NaPtF6 (P312, No. 149) was studied in HSE, where its magnitude of the largest Pt magnetic moment within atomic spheres equals 0.45 μ_B.